Simulation summary

crystal & symmetry & system & theory & remark & result \\
\hline
monoclinic HfO2 & P21/c & interstitial Mo, charge +1, spin 1/2, about C1 symmetry, nucleus: Mo with 6 O at 2.10 to 2.23 Å and 3 Hf at 2.58 to 2.70 Å, part of the defect and with the most spin & HSE06 hybrid DFT & transition-metal guests' couplings missed their lab check; the orbital term is left out, and may be large & principal value of A(⁹⁵Mo) smallest in magnitude -3.82 MHz; ⁹⁵Mo hyperfine A-tensor eigenvalue with the middle absolute value -20.5 MHz; ⁹⁵Mo hyperfine A-tensor eigenvalue with the largest absolute value -71.8 MHz; core-polarisation component of the molybdenum-95 isotropic hyperfine interaction 13.7 MHz \\
t-Hf0.5Zr0.5O2 (110) slab in vacuum (P42/nmc, 6 cation layers) & - & indexed on a 3.6 × 3.6 × 5.2 Å cell, Hf and Zr in alternate planes, at +3% biaxial strain, bare, held to its symmetry & HSE06 on r²SCAN+rVV10 geometries & not checked against measurements; keeps its phase only while its symmetry is held & γ_surf (mean of both faces, relative to the equally strained crystal) 2.01 J/m²; E − E_bulk(monoclinic P21/c, unstrained) 779.0 meV per cation; unsigned vacuum potential jump ΔV_vac between opposite faces 0.00 eV \\
anatase TiO2 with 1 Gd for Ti and 1 F for O in 8 formula units & - & lowest arrangement found, stress-free, space group Cm, the ideal anatase cell's axes a ≤ b, single domain at 0 K and fixed strain & DFT-LDA & the same calculation in r2SCAN+rVV10 missed its lab check; a very soft mode makes the permittivity uncertain along one axis; functionals disagree over twofold along one direction; the cell is polar, so this may be a frozen ferroelectric's response & orientationally averaged static dielectric constant 46.9; static dielectric constant ε0 in the a direction 33.7; static permittivity εb 83.4; static dielectric constant along c 23.4 \\
gaseous O3 & - & name: ozone & ωB97X-D3(BJ) & - & oxygen–oxygen bond length 1.268 Å; O-O-O angle 116 degrees \\
gas-phase reaction TeOF⁻ → TeF⁻ + O & - & - & ωB97M-V//ωB97X-D3(BJ) & not checked against measurements & D(0 K) 3.63 eV \\
a-InGaZnO4 model prepared by cooling at 270 K/ps & - & O atom (bonded to 3 In; 3.35 Å from the defect) at interstitial H (charge -1; as H on metal; nearest metals In at 1.7 Å, Zn at 3.0 Å, Ga at 3.2 Å, Zn at 3.4 Å and Zn at 3.5 Å) & r2SCAN meta-GGA & such values missed their lab check; a learned potential made the glass; usually not the lowest form at this charge & ¹⁷O quadrupolar coupling constant C_Q 5.35 MHz; electric field gradient asymmetry parameter 0.19 \\
bare Cu(111) & - & O atom (in C5MoO5; bonded to C; one of 5 alike) of the adsorbed product of the step Mo(CO)6 → Mo(CO)5* + CO*, coverage 1.14 per nm² & RPBE ΔSCF on r²SCAN+rVV10 geometries & not checked against measurements; the product may have lower forms & O 1s XPS chemical shift (work function of the adsorbate-free surface added) from O bound to C in gas-phase molybdenum hexacarbonyl -2.65 eV \\
bare W(110) & - & inhibitor layer of ethanethiol (bound by EtSH → C2H5S* + ½ H2), 1.48 nm² cell & rev-vdW-DF2//r²SCAN+rVV10 & r2SCAN+rVV10 missed its lab check on layers' densities and losses & differential reaction energy per molecule between coverages of 4.7 and 5.4 nm⁻² -1.75 eV \\
gas-phase dissociation Ti(NMe2)(OH)⁺ → Ti(NMe2) + OH⁺ & - & - & ωB97M-V//ωB97X-D3(BJ) & not checked against measurements; a ground state's spin is unsure & D(0 K) 12.08 eV \\
strontium- and silicon-codoped wurtzite AlN, with 4.17% and 4.17% of cation sites occupied, respectively & - & zero pressure, one Al44Sr2Si2N48 SQS & HSE06 hybrid DFT & the same calculation in r2SCAN+rVV10 missed its lab check & electromechanical coupling coefficient k_t² 6.6 % \\
aqueous reaction Si(OCH2CH3)3-OCH2CH3 + H3O⁺ (acid hydrolysis of the Si-O bond) & - & 1 M etchant, 3 more waters treated explicitly, associative channel, distinct from the lowest-lying path found & ωB97M-V/SMD//B3LYP-D4 & this method missed its lab check; probably too high, as the hydronium must stay beside the bond & effective activation Gibbs energy at 25 °C (maximum rise above the lowest preceding minimum, reactants included) 78.6 kJ/mol \\
Zr-alloyed SrTiO3 perovskite with 5 Zr on the Ti sublattice per 8 formula units & - & monodomain at 0 K and constant strain, one unstressed quasi-random configuration, SG P1, pseudocubic lattice parameters a ≤ b ≤ c & r²SCAN+rVV10 with PBEsol's Born charges and ε∞ & not checked against measurements; the cell is polar, so this may be a frozen ferroelectric's response; omits the quantum motion that keeps real SrTiO3 non-polar & dielectric constant along c between fields of ±1 MV/cm 64.4; ΔPc at 1 MV/cm (E ∥ c, stiffer sense) 5.58 μC cm⁻²; capacitive energy density on charging to 1 MV/cm along +c or −c, whichever is dielectrically stiffer 2.75 J/cm³; induced dipole moment per unit volume at 1 MV/cm along +c or −c, whichever is dielectrically softer 5.65 μC cm⁻²; stored energy density at 1 MV/cm along c (softer field polarity) 2.79 J/cm³ \\